Computed values

compound; symmetry; case; method; remark; result; experimental value
Ta2MoCo9; R3m; -; r²SCAN; -; "density 11.89 g/cm³; mean distance to the nearest neighbour 2.458 Å; lattice constant a 5.086 Å; lattice constant c 18.48 Å; mean distance from the Mo site to its 12 nearest neighbours 2.537 Å"; -
Zn2SiO4 phase II; -; under 2.5 GPa pressure; HSE06+BSE; -; refractive index at 589 nm with excitons 1.855; Zn2SiO4 (willemite, R-3) at ambient pressure: refractive index = 1.691 (at 589 nm)
LaCu6As2; P4/mmm; -; HSE06; doubtful: it includes the strain energy of another functional's geometry; formation energy -0.42 eV per atom; -
In3AlP3Sb; Pm; -; PET-OMAD-S (machine-learned potential); without LO-TO splitting; highest zone-center phonon 379 cm⁻¹; -